{"formula": "orthorhombic Sr3GeO", "sg": "Pnma, #62", "xc": "r2SCAN with independent particles and HSE06's gap, at long wavelengths", "IPA birefringence Δn(0) in the static limit": 0.012, "static refractive index in the independent-particle approximation": 3.34}